DFT results

Crystal	Symmetry	Theory	Average Hf Bader charge [e]	Average Zn Bader charge [e]	Average Al Bader charge [e]
hexagonal HfZnAl	P6_3/mmc	DFT-r2SCAN	1.15	-1.51	0.36